| compound | case | functional | remark | binding energy (positive if bound) relative to interstitial H 4.3 Å into the β-Ga2O3 (Fermi level at the VBM of β-Ga2O3) [eV] | binding energy (positive if bound) relative to interstitial H 4.3 Å into the β-Ga2O3 (Fermi level at mid-gap of β-Ga2O3) [eV] |
|---|---|---|---|---|---|
| C on O's site with added H near the interface of amorphous Al2O3 on β-Ga2O3(-201) | 3.4 Å into the β-Ga2O3 from interface 1 | HSE06 | one site in one model; includes a wider rearrangement of the stack; an unsure charge correction; its depth differs with its charge; the passivant doesn't stay bonded at the defect; not checked against measurements | -0.56 | -0.56 |